Simulation summary

hexagonal lithium niobite (LiNbO<sub>2</sub>) (space group P6<sub>3</sub>/mmc), Se<sub>O</sub> defect, Se doping level: 6.25% by hybrid DFT (HSE06) -> unit-cell edge length a 2.926 Å, unit-cell parameter c 11.02 Å, mean dopant–neighbour distance over the 6 closest atoms 2.440 Å, relative change in volume per atom 8.406 %
trigonal Zr<sub>6</sub>CuGa<sub>2</sub> (space group P31m), Cd<sub>Ga</sub> defect, on 1 of 12 sublattice sites by DFT (LDA) -> electronic density of states near the Fermi level (within about 0.4 eV) 1.153 states/eV per atom